Simulation summary

Experimentally, Mn2SnS4 (tetragonal) has a density of 4.15 g/cm³ (calculated from X-ray cell). r2SCAN+rVV10 predicts that Mn2SnS4 in Cmmm has a density of 4.28 g/cm³, an energy above competing phases of 2 meV/atom and a cohesive energy of 4.09 eV/atom.

r²SCAN gives LiBS₃ in Aea2 a density of 1.89 g/cm³, an energy above competing phases of 70 meV/atom and a cohesive energy of 4.01 eV/atom.

r2SCAN+D4 predicts that C₃H₃S₂Br in P2₁/m has a density of 2.11 g/cm³ and an energy above competing phases of 151 meV/atom.

r2SCAN+rVV10 gives Li3AlS3 in C2 a density of 1.92 g/cm³ and a cohesive energy of 4.00 eV/atom.

r²SCAN predicts that OsBe₄Si in F-43m has a density of 7.82 g/cm³, an energy above competing phases of -56 meV/atom, a cohesive energy of 5.02 eV/atom and a states at Fermi level of 0.00 per eV per atom.

As measured, As2O3 (phase not stated) has a density of 3.86 g/cm³ (printed as specific gravity) and a cohesive energy of 4.16 eV per atom (heats of formation). r2SCAN+rVV10 gives As2O3 in C2 a density of 3.68 g/cm³ and a cohesive energy of 4.20 eV/atom.

r2SCAN+rVV10 predicts that Ca₃Y₂Te₆ in R-3m has a density of 4.84 g/cm³, an energy above competing phases of 35 meV/atom and a cohesive energy of 4.54 eV/atom.

r2SCAN+rVV10 predicts that Rb7LiC48Cl8 in Pm has a density of 2.57 g/cm³, an energy above competing phases of 22 meV/atom and a cohesive energy of 6.61 eV/atom.